Computed values

DFT-LDA gives a 2D form of Pt2STe a N(E) within ~0.2 eV of E_F of 0.579 states/eV per atom.
DFT-LDA gives YBiO2Cl2 (P4mm) (1 + 1 superlattice) an E_form of -2.53 eV per atom.
PET-OMat-S (machine-learned potential) predicts that MoCrAlC (P63mc) has a G_VRH of 104.8 GPa, a modulus of elasticity (Hill average) of 262.1 GPa, an elastic stiffness constant C11 of 303.3 GPa, an elastic stiffness constant C12 of 86.71 GPa, an elastic stiffness constant C13 of 124.8 GPa and an elastic stiffness constant C33 of 296.8 GPa.
HSE06@PBE gives a 2D form of GaInSSe a calculated E_g (direct) of 2.190 eV.